Simulation summary

According to DFT (r2SCAN), rhombohedral Au₃La₈NRh₃ in R-3m has a B_0 of 60 GPa.
According to r²SCAN+rVV10, rhombohedral Hg₄STe₃ in R3m has a calculated band gap with SOC of 0.00 eV.